DFT results

crystal; space group; system; functional; remark; result
intermetallic SrPtCuZn; R3m, no. 160; -; r2SCAN+SOC; doubtful; near-Fermi-level density of states (DOS, window half-width ≈ 0.4 eV) 0.354 states/eV per atom
CaAuZn3; C2/c; neutral Ca vacancy, 30-atom cell, from the pure elements; HSE06; doubtful: it includes the strain energy of another functional's geometry; energy of formation 2.10 eV
Ba₆PtSb₂ (barium platinum antimonide); P31m, no. 157; indium incorporated on the antimony sublattice, 1 of 6 replaced; HSE06; -; near-Fermi-level density of states (DOS, window half-width ≈ 0.4 eV) 0.695 states/eV per atom
intermetallic CaMgY₂; P4mm, no. 99; tungsten incorporated on the calcium sublattice, 1 of 8 replaced; PBEsol; -; near-Fermi-level density of states (DOS, window half-width ≈ 0.4 eV) 1.200 states/eV per atom
Co3Ni4Al7; Pm; neutral C interstitial, 28-atom cell; r²SCAN; -; maximum host-atom displacement 0.347 Å
intermetallic NiCu₄Al₅(1 0 1) slab; P4/mmm, no. 123; 8.7 Å thick layer; r²SCAN; doubtful; near-Fermi-level density of states (DOS, window half-width ≈ 0.2 eV) 0.266 states/eV per atom
WMo3N2; P-4m2; neutral Mo vacancy (site 2 of 3), 24-atom cell, from the pure elements; mBEEF; doubtful: it includes the strain energy of another functional's geometry; energy of formation 1.24 eV
Fe2Ir; C2/m; (001) surface, 11.7 Å film; r2SCAN+rVV10; -; workfunction 4.84 eV
Sc₂PAs(112̄0) slab; P6₃/mmc, no. 194; 9.4 Å thick layer; r²SCAN; -; E_surf 1.48 J/m^2
Ta₃Nb₅N₆ (tantalum niobium nitride); Amm2, no. 38; -; r²SCAN; -; atomic volume 11.8 Å³ per atom
Ba₃Zn₂P₄ (barium zinc phosphide); C2/m, no. 12; -; r2SCAN-L; doubtful: it includes the strain energy of another functional's geometry; ΔE_f -0.98 eV per atom
Y₄HfN₅ (yttrium hafnium nitride); I4/m, no. 87; (1 1 0) face, 5.3 Å thick layer; r²SCAN; -; "average nearest-neighbor distance 2.221 Å; geometric slab thickness excluding atomic radii 4.081 Å; minimum distance between any two atoms 2.130 Å"